First-principles data

[PBE] Al3Cu in C2/m, B(Al) (next to 9 Al and 3 Cu), 1 in 27 (remark: doubtful: it includes the strain energy of another functional's geometry): substitution energy E_sub = 2.21 eV
[LAK] Al2PAs in R3m, Te substituting for As, 1 in 7 (remark: doubtful: it includes the strain energy of another functional's geometry): substitution energy E_sub = 1.87 eV
[MACE-MPA-0 (machine-learned potential)] TiHfN2 in P2/m, Pb(Ti) (site 2 of 2), 1 in 6: substitution energy E_sub = 7.15 eV
[PBE] ZnAg2 in I4/mmm, Li(Zn), 1 in 9: substitution energy E_sub = -0.53 eV
[SCAN] Zn4RbAs3 in P4/mmm, Te(As) (8-fold site), 1 in 12 (remark: doubtful: it includes the strain energy of another functional's geometry): substitution energy E_sub = 0.60 eV
[RPBE] ZrHf5N6 in P2/m, O(N) (site 2 of 4), 1 in 12 (remark: doubtful: it includes the strain energy of another functional's geometry): substitution energy E_sub = -0.67 eV
[PBE] InAl3N4 in Pm-3m, Pb(In), 1 in 4: substitution energy E_sub = 4.35 eV
[LDA] Al4Ga2PAs5 in P3m1, Te(As) (site 5 of 5), 1 in 15: substitution energy E_sub = 1.03 eV
[PET-OMat-S+D3(BJ) (machine-learned potential)] In3SrNaP4 in P-43m, Cd(Na), 1 in 4: substitution energy E_sub = 0.55 eV
[LAK] hexagonal Na3Sb, Ca(Na) (11-fold site), 1 in 18 (remark: doubtful: it includes the strain energy of another functional's geometry): substitution energy E_sub = 0.54 eV
[PBE] Al8TiTa in P2/m, Ga(Al) (site 1 of 4), 1 in 32: substitution energy E_sub = 0.09 eV
[SevenNet-l3i5 (machine-learned potential)] FeB-type TiSi in Pnma, Ga(Si), 1 in 16: substitution energy E_sub = 0.75 eV
[LAK] GeSi5 in Cm, As(Si) (site 1 of 10), 1 in 30 (remark: doubtful: it includes the strain energy of another functional's geometry): substitution energy E_sub = 0.57 eV
[PBE] Co2Zr in Fd-3m, Nb(Zr), 1 in 8 (remark: doubtful: it includes the strain energy of another functional's geometry): substitution energy E_sub = 0.60 eV
[rVV10] MoSSe in P-6m2, P(Se), 1 in 8: substitution energy E_sub = 1.15 eV
[LDA] WSiO4 in I-4m2, Al(W), 1 in 4 (remark: doubtful: it includes the strain energy of another functional's geometry): substitution energy E_sub = -4.70 eV
[PBE] Ag2Na in Fd-3m, Ti(Na), 1 in 8: substitution energy E_sub = 2.13 eV
[AM05] Hg3Li in P63/mmc, Cu(Li), under +1.2% of biaxial strain in the (0001) plane, 1 in 6 (remark: doubtful: it includes the strain energy of another functional's geometry): substitution energy E_sub = 1.54 eV
[PBEsol] GaIn3P4 in P-43m, Zn(Ga), 1 in 4 (remark: doubtful): substitution energy E_sub = 0.78 eV
[r2SCAN] FeOCl in P2/c, Sn(Fe), 1 in 12 (remark: doubtful: it includes the strain energy of another functional's geometry): substitution energy E_sub = -0.04 eV
[MACE-MPA-0 (machine-learned potential)] Mo3WSe3Te5 in P3m1, Bi(Te) (site 1 of 5), 1 in 15 (remark: doubtful: it includes the strain energy of another functional's geometry): substitution energy E_sub = 1.04 eV
[optB86b-vdW] PdIr2 in I4/mmm, In(Ir), 1 in 18 (remark: doubtful: it includes the strain energy of another functional's geometry): substitution energy E_sub = -0.17 eV
[PBEsol] NbO in Pm-3m, Ta(Nb), 1 in 12: substitution energy E_sub = 0.12 eV
[PBE] NbTaP4 in Cm, Hf(Nb), 1 in 6 (remark: doubtful: it includes the strain energy of another functional's geometry): substitution energy E_sub = -0.11 eV